Computed values

Task: estimate the TASK result for AlB2N2As [No. 42].
Answer: electron effective mass 0.56 electron masses

Q: What does HSE06+BSE give for scheelite SrWO4 (-3% uniaxial deformation along [110])?
A: The binding energy of the lowest direct exciton is 1.791 eV, the energy of the lowest bright exciton is 4.609 eV and the refractive index at 589 nm with excitons is 1.945.
Experiment gives unstrained SrWO4 (I41/a) a refractive index of 1.8719 (at 589 nm, along c).